* LaIrAs in I41md, -1% biaxial strain in the (100) plane: PBEsol near-Fermi-level density of states (DOS, window half-width ≈ 0.2 eV) 0.591 states/eV per atom, E$_{strained}$ − E$_{unstrained}$ 2.443 meV/atom, average in-plane normal stress (+ tensile, − compressive) -1.787 GPa
* Mo1 Ru1 Ta1 V1 in No. 99: r2SCAN+SOC near-Fermi-level density of states (DOS, window half-width ≈ 0.2 eV) 0.373 states/eV per atom, Fermi-surface average of v$_{F}$ 3.875 10⁵ m/s
* 3R-TaSe2 in R3m, at 6 GPa: r2SCAN+D3(BJ) near-Fermi-level density of states (DOS, window half-width ≈ 0.2 eV) 0.728 states/eV per atom, Fermi-surface average of v$_{F}$ 3.047 10⁵ m/s
* Re1 Rh2 in No. 71: MS-PBEl near-Fermi-level density of states (DOS, window half-width ≈ 0.2 eV) 0.866 states/eV per atom, Fermi-surface average of v$_{F}$ 4.578 10⁵ m/s
* Ga1 Os1 Zr1 in No. 189: PBEsol near-Fermi-level density of states (DOS, window half-width ≈ 0.2 eV) 0.245 states/eV per atom, shear modulus (VRH average) 111.3 GPa, Young's modulus E in the Hill approximation 282.6 GPa, elastic stiffness c11 351.8 GPa, elastic stiffness c12 132.8 GPa, elastic stiffness c13 152.8 GPa
* Al3 Pt1 Ru2 in No. 123: HSE06 near-Fermi-level density of states (DOS, window half-width ≈ 0.2 eV) 0.243 states/eV per atom
* Bi2 La1 Ni1 in No. 129, in the unit cell of LaPdBi$_{2}$: HSE06 near-Fermi-level density of states (DOS, window half-width ≈ 0.2 eV) 0.472 states/eV per atom
* half-Heusler ErPdSb: r2SCAN near-Fermi-level density of states (DOS, window half-width ≈ 0.2 eV) 2.457 states/eV per atom, Fermi-surface average of v$_{F}$ 0.373 10⁵ m/s, spin polarization around the Fermi energy -96.55 %, maximum atom-resolved spin moment 2.846 Bohr magnetons
* Ga1 In1 Te1 in No. 156, +1% uniaxial strain parallel to [0001]: r2SCAN near-Fermi-level density of states (DOS, window half-width ≈ 0.2 eV) 0.309 states/eV per atom, Fermi-surface average of v$_{F}$ 8.321 10⁵ m/s, E$_{strained}$ − E$_{unstrained}$ 0.326 meV/atom, σ$_{uniaxial}$ (tensile > 0) 0.319 GPa
* Nb2SiP in P4mm: r2SCAN+D3(BJ)-ATM near-Fermi-level density of states (DOS, window half-width ≈ 0.2 eV) 0.474 states/eV per atom, Fermi-surface average of v$_{F}$ 4.513 10⁵ m/s, direction-averaged ω$_{p}$ 4.516 eV, intraband plasma frequency ω$_{p}$ (E ∥ ab) 5.254 eV, unscreened plasma frequency along c 2.445 eV, orientation-averaged ρλ product 13.97 10⁻¹⁶ Ω m²
* Au3 Ta1 in No. 187: PBEsol near-Fermi-level density of states (DOS, window half-width ≈ 0.2 eV) 0.445 states/eV per atom, Fermi-surface average of v$_{F}$ 6.237 10⁵ m/s, direction-averaged ω$_{p}$ 5.639 eV, intraband plasma frequency ω$_{p}$ (E ∥ ab) 6.041 eV, unscreened plasma frequency along c 4.735 eV, orientation-averaged ρλ product 11.23 10⁻¹⁶ Ω m²
* Hf1 N4 Sc1 Ti2 in No. 10: LDA near-Fermi-level density of states (DOS, window half-width ≈ 0.2 eV) 0.363 states/eV per atom
* As2 Ba1 Ir1 in No. 166: r2SCAN+SOC near-Fermi-level density of states (DOS, window half-width ≈ 0.2 eV) 0.472 states/eV per atom, Fermi-surface average of v$_{F}$ 4.493 10⁵ m/s
* Al3 B2 P3 Sb2 in No. 160: optB86b-vdW near-Fermi-level density of states (DOS, window half-width ≈ 0.2 eV) 0.128 states/eV per atom
* Mo3 Nb1 Ta1 Ti1 in No. 35: PBEsol near-Fermi-level density of states (DOS, window half-width ≈ 0.2 eV) 0.923 states/eV per atom, shear modulus (VRH average) 70.54 GPa, Young's modulus E in the Hill approximation 191.0 GPa, direction-averaged ω$_{p}$ 6.739 eV, orientation-averaged ρλ product 7.024 10⁻¹⁶ Ω m², Poisson's ratio (Voigt–Reuss–Hill average) 0.354
* Au2 Pt1 Y1 in No. 139: r2SCAN near-Fermi-level density of states (DOS, window half-width ≈ 0.2 eV) 0.341 states/eV per atom, Fermi-surface average of v$_{F}$ 6.669 10⁵ m/s, direction-averaged ω$_{p}$ 5.034 eV, intraband plasma frequency ω$_{p}$ (E ∥ ab) 5.135 eV, unscreened plasma frequency along c 4.826 eV, orientation-averaged ρλ product 15.23 10⁻¹⁶ Ω m²
* Ir1 Mo1 Ti1 V1 in No. 216: rMS-RPBEl near-Fermi-level density of states (DOS, window half-width ≈ 0.2 eV) 0.322 states/eV per atom, Fermi-surface average of v$_{F}$ 3.492 10⁵ m/s
* Gd3CoSn in Pm-3m: mBEEF near-Fermi-level density of states (DOS, window half-width ≈ 0.2 eV) 0.659 states/eV per atom, spin polarization around the Fermi energy 53.07 %, maximum atom-resolved spin moment 7.064 Bohr magnetons
* Ta3TiC2Sn2 in P3m1: optB88-vdW near-Fermi-level density of states (DOS, window half-width ≈ 0.2 eV) 0.449 states/eV per atom
* Au5 Pt1 in No. 65: AM05 near-Fermi-level density of states (DOS, window half-width ≈ 0.2 eV) 0.331 states/eV per atom
* C1 N2 Ta3 Zr3 in No. 156: PBEsol near-Fermi-level density of states (DOS, window half-width ≈ 0.2 eV) 0.615 states/eV per atom, elastic stiffness c11 398.9 GPa, elastic stiffness c12 123.4 GPa, elastic stiffness c13 117.1 GPa, elastic stiffness c33 420.6 GPa, elastic stiffness c44 32.97 GPa
* PdRhIn2 in Fm-3m: OFR2 near-Fermi-level density of states (DOS, window half-width ≈ 0.2 eV) 0.529 states/eV per atom, Fermi-surface average of v$_{F}$ 6.598 10⁵ m/s
* Ti2WNi in Fm-3m: PBEsol near-Fermi-level density of states (DOS, window half-width ≈ 0.2 eV) 0.487 states/eV per atom, Fermi-surface average of v$_{F}$ 3.111 10⁵ m/s, shear modulus (VRH average) 83.94 GPa, Young's modulus E in the Hill approximation 219.5 GPa, elastic stiffness c11 303.9 GPa, elastic stiffness c12 133.5 GPa
* Ga1 Nb1 in No. 63: HSE06 (remark: doubtful: the average over energy may be far from the value at the Fermi level itself, and can even change the other way) near-Fermi-level density of states (DOS, window half-width ≈ 0.2 eV) 0.189 states/eV per atom